Calculated properties

According to PBE+D3(BJ), CdSnO$_{3}$ [No. 155] ((0001) plane strained biaxially by -1.5%) has a strain-induced change in total energy of 5.298 meV per atom and an avg. in-plane stress (+ = tension) of -4.238 GPa.